Compound & Space group & Case & Functional & Calculated band gap Eg [eV] \\
\hline
Fe3CoNi4 & P4/mmm & on the lattice of Fe3CoPt4 & N12 & 0.0 \\
YMn2SnSi & I4mm & [110] axis strained by +2%, remaining dimensions unchanged & PBEsol+DMFT & 0.0 \\
TaCu & Cmcm & - & GGA-PBEsol & 0.0 \\
Pb2V3O8 & C2/m & - & r²SCAN & 0.5 \\